Calculated properties

Q: What does BEEF-vdW give for LiCaPd (Pnma) (compare: mixture)?
A: The formation energy calculated with the BEEF-vdW functional is -0.535 eV/atom, the BEEF-vdW ensemble standard deviation of the formation energy is 0.165 eV/atom, the spread in the energy relative to the mixture of competing phases is 29 meV per atom and the fraction of the ensemble in which it is lower in energy than the mixture of competing phases is 57 %.

Q: What does BEEF-vdW give for SnCdCa (P-62m) (compare: structure)?
A: The formation energy calculated with the BEEF-vdW functional is -0.481 eV/atom, the BEEF-vdW ensemble standard deviation of the formation energy is 0.095 eV/atom, the ensemble spread of the energy difference from the lower-energy structure in the trial report is 17 meV per atom and the percentage of ensemble members favoring it over the trial's reported lower-energy structure is 46 %.

Task: estimate the BEEF-vdW result for Ag2SiS3 (P21/c) (compare: mixture).
Answer: formation energy calculated with the BEEF-vdW functional -0.391 eV/atom, BEEF-vdW ensemble standard deviation of the formation energy 0.069 eV/atom, spread in the energy relative to the mixture of competing phases 8 meV per atom and fraction of the ensemble in which it is lower in energy than the mixture of competing phases 11 %

Q: What does BEEF-vdW give for AlTa2C MAX phase (compare: mixture)?
A: The formation energy calculated with the BEEF-vdW functional is -0.519 eV/atom, the BEEF-vdW ensemble standard deviation of the formation energy is 0.109 eV/atom, the spread in the energy relative to the mixture of competing phases is 9 meV per atom and the fraction of the ensemble in which it is lower in energy than the mixture of competing phases is 62 %.

Q: What does BEEF-vdW give for half-Heusler CoVSb (compare: mixture)?
A: The formation energy calculated with the BEEF-vdW functional is -0.106 eV/atom, the BEEF-vdW ensemble standard deviation of the formation energy is 0.151 eV/atom, the spread in the energy relative to the mixture of competing phases is 42 meV per atom and the fraction of the ensemble in which it is lower in energy than the mixture of competing phases is 5 %.